amorphous InGaZnO4 of low density (5.53 g/cm³), O atom (bonded to 2 In and 1 Ga at 1.89 to 2.11 Å), defect-free, quenched sample 2 by r2SCAN with semicore states (remark: such values missed their lab check; a learned potential made the glass) -> ¹⁷O NMR quadrupolar coupling parameter C_Q 4.72 MHz
amorphous In-Ga-Zn oxide (In:Ga:Zn = 4:2:3), O atom (bonded to 4 Zn; 2.75 Å from the defect) at an O vacancy holding one H (charge -1; as H on metal; the missing O was bonded to 1 In, 1 Ga and 2 Zn; nearest metals Zn at 1.6 Å, In at 2.0 Å, In at 2.2 Å, Zn at 2.3 Å and Ga at 3.0 Å) by HSE06 on r2SCAN geometries (remark: such values missed their lab check; a learned potential made the glass; it may ionize in a larger cell; metals trap two of the electrons, and in HSE06 such forms are almost never as stable as charge +1) -> ¹⁷O NMR quadrupolar coupling parameter C_Q 0.52 MHz
amorphous Ga-Zn oxide (Ga:Zn = 1:1), O atom (bonded to 2 Ga and 2 Zn; 3.81 Å from the defect) at interstitial H (charge +1; as a hydroxyl; nearest metals Ga at 2.4 Å, Ga at 2.6 Å, Zn at 2.6 Å, Zn at 2.6 Å and Zn at 2.6 Å) by HSE06 on r2SCAN geometries (remark: such values missed their lab check; a learned potential made the glass; includes a lasting rearrangement of the glass) -> ¹⁷O NMR quadrupolar coupling parameter C_Q 2.67 MHz
amorphous In-Zn oxide (In:Zn = 2:1), O atom (bonded to 3 In and 1 Zn at 2.01 to 2.23 Å), defect-free, quenched sample 2 by HSE06 on r2SCAN geometries (remark: such values missed their lab check; a learned potential made the glass) -> ¹⁷O NMR quadrupolar coupling parameter C_Q -2.09 MHz
amorphous phase of In-Ga-Zn-O with 1:3:6 cation stoichiometry, O atom (bonded to 1 Ga and 3 Zn at 1.88 to 2.16 Å), melt-quench model no. 2, without defects by LAK on r2SCAN geometries (remark: such values missed their lab check; a learned potential made the glass; the sign means little, as η is near 1) -> ¹⁷O NMR quadrupolar coupling parameter C_Q -2.06 MHz